At the r²SCAN level, Zr3Ni2IrAl3 intermetallic (P-62m) shows an average interband dielectric loss factor ε″ over the 800–2500 nm band of 31.